Calculated properties

With r2SCAN, we obtain for CeHf7O16 (P1) an electronic permittivity by r2SCAN of 5.03. Calculations on Mg6Ti9N16 (P2/m) with r2SCAN yield an energy above competing phases of 25 meV/atom.